Simulation summary

TiSi3C4 (P-4m2), -2% biaxial strain in the (001) plane
functional: PBEsol on HSE06 bands + SOC
remark: doubtful
electron mobility at 300 K (normal to the strained plane): 68.27 cm²/(V s)

TiSi2C3 (I-4m2), ε_biax = +1% in the (001) plane
functional: PBEsol on HSE06 bands + SOC
remark: doubtful
electron mobility at 300 K (normal to the strained plane): 7.300 cm²/(V s)
hole mobility at 300 K (mean over directions): 260.5 cm²/(V s)
hole mobility at 300 K (in the strained plane, on average): 226.5 cm²/(V s)
hole mobility at 300 K (normal to the strained plane): 328.6 cm²/(V s)